Computed values

* Co2PtNi2, (001) film, about 8 Å thick ({110} on the underlying tetragonal axes), with Fe for the outermost Co: HISS net magnetic moment μ 1.58 Bohr magnetons per atom